[r²SCAN] A-type La2O3, aluminum-nitrogen pair (Al_La–N_O), charge -1, at a 4-fold site of O, C1 but nearly Cs symmetry, local vibrational mode: the 3rd highest of 4 (remark: its lab check passed, but had no case like this): change in harmonic vibrational frequency on ¹⁸O labelling of one ¹⁶O lying 1.82 Å from the Al of the defect = -16.4 cm^-1